{"compound": "rhombohedral Ag3 As2 K3", "space_group": "R-3m, no. 166", "system": "germanium-on-arsenic substitution, site fraction 1/8", "method": "DFT-HSE06", "remark": "doubtful", "theoretical width of the largest electronic gap close to EF [eV]": 0.501, "theoretical gap between the highest occupied and lowest unoccupied levels [eV]": 0.501}
{"compound": "Ca4IrZn", "space_group": "C2/c", "system": "(001) surface, 11.0 Å film", "method": "DFT-r2SCAN", "remark": "doubtful: it includes the strain energy of another functional's geometry", "surface energy σ [J/m2]": 0.79}
{"compound": "trigonal cesium hexafluoroplatinate(IV) (Cs₂PtF₆)", "space_group": "P-3m1, no. 164", "system": "strontium-on-cesium substitution, 25% Sr doping", "method": "AM05", "net spin magnetization integrated over the cell [μ_B]": 1, "maximum spin magnetic moment on a single atom [μ_B]": 0.637}
{"compound": "monoclinic Au8 Cu2 Mn1", "space_group": "C2/m, no. 12", "system": "(110) surface, film 7.7 angstroms in thickness", "method": "BEEF-vdW", "vacuum work function [eV]": 5.00}
{"compound": "monoclinic Au4 Cu1", "space_group": "C2/m, no. 12", "system": "neutral antisite gold on the copper sublattice, Au-rich limit, 30-atom supercell", "method": "DFT (LDA)", "remark": "doubtful: it includes the strain energy of another functional's geometry", "formation energy E_f [eV]": -0.03}
{"compound": "orthorhombic Ag4 Ba2 Bi3 Sb1", "space_group": "C222, no. 21", "system": "lead-on-bismuth substitution (5-fold site), site fraction 1/9", "method": "DFT-PBEsol", "a [Å]": 6.929, "lattice constant b [Å]": 6.936, "lattice parameter c [Å]": 11.55, "⟨d⟩ from the doped site to its 5 NNs [Å]": 2.813, "volume change per atom [%]": -0.222}
{"compound": "Cs4AuHCl2", "space_group": "P2/m", "system": "I substituting for Cl (site 1 of 2), 1 in 8", "method": "SevenNet-l3i5+D3(BJ) (machine-learned potential)", "ΔE_sub [eV]": 0.55}
{"compound": "monoclinic Nb1 S1 Se5 Sn2", "space_group": "Cm, no. 8", "method": "rVV10", "electronic DOS in a window of about ±0.4 eV centered on the Fermi energy [states/eV per atom]": 0.340, "ΔH_mix relative to NbSn₂S₆ (C2/m) and NbSn₂Se₆ (C2/m) [meV/atom]": -9.176}